Simulation summary

With PBEsol, we obtain for trigonal magnesium lanthanum palladium germanide MgLaPd2Ge2 [P-3m1, No. 164] (remark: doubtful) a resistivity from phonons at 300 K (in the basal plane) of 62.41 μΩ cm, a resistivity from phonons at 300 K (along c) of 104.8 μΩ cm, an electron-phonon coupling constant λ of 1.901 and an electrons' mean free path at 300 K of 2.322 nm.
With r2SCAN, we obtain for rhombohedral Y-Zn-Al compound YZn2Al [R-3m, No. 166] a resistivity from phonons at 300 K (in the basal plane) of 22.32 μΩ cm, a resistivity from phonons at 300 K (along c) of 28.38 μΩ cm, an electron-phonon coupling constant λ of 0.552 and an electrons' mean free path at 300 K of 5.334 nm.
With PBEsol, we obtain for Ti2RhC [P63/mmc] (on the lattice of V2RhC) a resistivity from phonons at 300 K (in the basal plane) of 9.369 μΩ cm, a resistivity from phonons at 300 K (along c) of 20.30 μΩ cm, an electron-phonon coupling constant λ of 0.220 and an electrons' mean free path at 300 K of 11.84 nm.
With r2SCAN, we obtain for trigonal Ba1 Si1 Sn1 Sr1 Zn2 [P3m1, No. 156] (remark: doubtful) a resistivity from phonons at 300 K (in the basal plane) of 53.12 μΩ cm, a resistivity from phonons at 300 K (along c) of 382.9 μΩ cm, an electron-phonon coupling constant λ of 0.257 and an electrons' mean free path at 300 K of 7.615 nm.
With PBEsol, we obtain for tetragonal Pt-Rh compound Pt2Rh [I4/mmm, No. 139] a resistivity from phonons at 300 K (in the basal plane) of 8.935 μΩ cm, a resistivity from phonons at 300 K (along c) of 9.527 μΩ cm, an electron-phonon coupling constant λ of 0.553 and an electrons' mean free path at 300 K of 4.463 nm.
Calculations on tetragonal Ba-Sr-Zn compound BaSr2Zn [P4mm, No. 99] with r2SCAN yield a resistivity from phonons at 300 K (in the basal plane) of 50.13 μΩ cm, a resistivity from phonons at 300 K (along c) of 39.88 μΩ cm, an electron-phonon coupling constant λ of 0.371 and an electrons' mean free path at 300 K of 6.897 nm.
With PBEsol, we obtain for tetragonal Pd-Ag compound PdAg3 [I4/mmm, No. 139] a resistivity from phonons at 300 K (in the basal plane) of 1.886 μΩ cm, a resistivity from phonons at 300 K (along c) of 1.615 μΩ cm, an electron-phonon coupling constant λ of 0.089 and an electrons' mean free path at 300 K of 58.93 nm.
With r2SCAN, we obtain for tetragonal Ta-Ir-Al compound TaIr3Al2 [P4/mmm, No. 123] a resistivity from phonons at 300 K (in the basal plane) of 5.767 μΩ cm, a resistivity from phonons at 300 K (along c) of 5.701 μΩ cm and an electrons' mean free path at 300 K of 32.17 nm.
With r2SCAN, we obtain for hexagonal C2 N2 Nb3 Ta1 [P-6m2, No. 187] a resistivity from phonons at 300 K (in the basal plane) of 40.92 μΩ cm, a resistivity from phonons at 300 K (along c) of 42.69 μΩ cm, an electron-phonon coupling constant λ of 0.683 and an electrons' mean free path at 300 K of 3.632 nm.
With r2SCAN, we obtain for Nb2TiAu2 [I4/mmm] a resistivity from phonons at 300 K (in the basal plane) of 39.02 μΩ cm, a resistivity from phonons at 300 K (along c) of 84.34 μΩ cm, an electron-phonon coupling constant λ of 0.673 and an electrons' mean free path at 300 K of 2.646 nm.
Calculations on Sc2P [P4/nmm] with r2SCAN yield a resistivity from phonons at 300 K (in the basal plane) of 29.96 μΩ cm, a resistivity from phonons at 300 K (along c) of 209.7 μΩ cm, an electron-phonon coupling constant λ of 0.336 and an electrons' mean free path at 300 K of 4.000 nm.
With r2SCAN, we obtain for hexagonal Ti-Ta-Al compound TiTaAl [P63/mmc, No. 194] a resistivity from phonons at 300 K (in the basal plane) of 37.61 μΩ cm, a resistivity from phonons at 300 K (along c) of 24.79 μΩ cm, an electron-phonon coupling constant λ of 0.194 and an electrons' mean free path at 300 K of 8.837 nm.